DFT results

| crystal | symmetry | case | theory | heat of formation [eV atom⁻¹] |
|---|---|---|---|---|
| monoclinic Mo$_{2}$S$_{3}$Te | Cm | atomically thin sheet, layer number N = 1 | PBE+D3(BJ) | -0.7 |